First-principles data

Calculations on Al₆MoO₁₂ [R3̄] ([112̄0]–[11̄00] shear strain: +1.12%) with GGA-PBEsol (remark: doubtful) yield an electron effective mass of 6.12 m_0.